r2SCAN+rVV10 predicts that triclinic ReNbO6 (P-1, #2) has a volume of 12.3 A^3/atom.

r2SCAN+rVV10 predicts that triclinic Na2C2O4 (P-1, #2) has a total magnetic moment per atom of 0.00 μB per atom.

r2SCAN+rVV10 gives monoclinic IrPt4NiCu4Te11I4 (C2/m, #12) a ρ of 8.70 g/cm³, an energy above the convex hull of competing phases of 100 meV per atom, a cohesion energy of 3.71 eV atom⁻¹ and a density of states at the Fermi level of 0.19 per eV per atom.

DFT (LDA) gives trigonal Pt5Co2B2 (P-3m1, #164) an E_f of -0.02 eV atom⁻¹.

DFT-r2SCAN predicts that orthorhombic CoFe2Si3 (131) (Cmmm, #65) has a surface energy of 1.44 J/m^2.

DFT-r2SCAN predicts that monoclinic GdBa35Ge15SiO4 (Pm, #6) has a maximum on-site magnetic moment of 7.21 Bohr magnetons, a magnetic polarization J of 0.00 T and a min(E_non-FM) − E_FM of -1 meV per magnetic atom.

DFT-r2SCAN predicts that Mg6Se5S (C2/m) has an E_f of -1.49 eV atom⁻¹.

DFT-HSE06 predicts that triclinic Sn3CaF12 (P-1, #2) has a computed smallest valence-to-conduction band separation at the same k-point of 4.97 eV and a computed E_g^SOC of 4.91 eV.